Computed values

With RPBE, we obtain for a single W adatom on a pseudomorphic W monolayer on Ru(0001) (remark: the same calculation in r2SCAN+rVV10 missed its lab check on metal adatoms; the added element's arrangement is assumed) an atomic adsorption energy with respect to the isolated atom (negative means binding) of -6.437 eV.
With r²SCAN+rVV10, we obtain for a single Ir atom adsorbed on W(100) (remark: this method missed its lab check on metal adatoms; the program warned about an electronic state; the slab's magnetism may be an artefact) an atomic adsorption energy with respect to the isolated atom (negative means binding) of -8.213 eV.
Calculations on a single Ru adatom on one layer of pseudomorphic W on Mo(110) with r²SCAN+rVV10 (remark: this method missed its lab check on metal adatoms; the added element's arrangement is assumed) yield an atomic adsorption energy with respect to the isolated atom (negative means binding) of -6.668 eV.
Calculations on a single Pt atom adsorbed on Cu(100) with r²SCAN+rVV10 (remark: this method missed its lab check on metal adatoms) yield an atomic adsorption energy with respect to the isolated atom (negative means binding) of -5.408 eV.
Calculations on a single Rh atom adsorbed on Rh(110) with PBEsol (remark: the same calculation in r2SCAN+rVV10 missed its lab check on metal adatoms; functionals disagree on its spin) yield an atomic adsorption energy with respect to the isolated atom (negative means binding) of -6.024 eV.
With PBEsol, we obtain for a single Rh adatom on Ir(100) (remark: the same calculation in r2SCAN+rVV10 missed its lab check on metal adatoms) an atomic adsorption energy with respect to the isolated atom (negative means binding) of -6.345 eV.
Calculations on a single F atom adsorbed on Co(0001) with RPBE (remark: not checked against measurements) yield an atomic adsorption energy with respect to the isolated atom (negative means binding) of -3.950 eV.
Calculations on a single F adatom on Pd(111) with r²SCAN+rVV10 (remark: not checked against measurements; the slab's magnetism may be an artefact) yield an atomic adsorption energy with respect to the isolated atom (negative means binding) of -3.388 eV.
Calculations on a single Cu adatom on bare Si(100), with buckled dimers (p(2×2)) with r²SCAN+rVV10 (remark: this method missed its lab check on metal adatoms; the adatom is metastable, as it's lower once it enters or rearranges the surface) yield an atomic adsorption energy with respect to the isolated atom (negative means binding) of -3.434 eV.
With RPBE, we obtain for a single Mo adatom on the Ta_0.75Sb_0.25 top layer of Ta(110) (remark: the same calculation in r2SCAN+rVV10 missed its lab check on metal adatoms; the adatom is metastable, as it's lower once it enters or rearranges the surface; the adatom is partly embedded, or the surface buckles under it; the added element's arrangement is assumed) an atomic adsorption energy with respect to the isolated atom (negative means binding) of -4.319 eV.
Calculations on the B monomer on monolayer MoS2 with PBEsol (remark: not checked against measurements; the adatom is metastable, as it's lower once it enters or rearranges the surface) yield an atomic adsorption energy with respect to the isolated atom (negative means binding) of -3.220 eV.
Calculations on a single Ta adatom on the bare Ti termination of TiN(111) with r²SCAN+rVV10 (remark: this method missed its lab check on metal adatoms; the program warned about an electronic state; the slab's magnetism may be an artefact) yield an atomic adsorption energy with respect to the isolated atom (negative means binding) of -6.215 eV.
Calculations on one hydrogen atom adsorbed on the bare (001) face of β-phase Mo2N with rev-vdW-DF2 (remark: not checked against measurements) yield an atomic adsorption energy with respect to the isolated atom (negative means binding) of -2.899 eV.
Calculations on a single Rh adatom on bare θ-TaN(0001), ending in Ta with rev-vdW-DF2 (remark: the same calculation in r2SCAN+rVV10 missed its lab check on metal adatoms) yield an atomic adsorption energy with respect to the isolated atom (negative means binding) of -7.093 eV.
With PBEsol, we obtain for a single Au self-adatom on Au(111) under 1.5% biaxial tension (remark: the same calculation in r2SCAN+rVV10 missed its lab check on metal adatoms) an atomic adsorption energy with respect to the isolated atom (negative means binding) of -2.995 eV.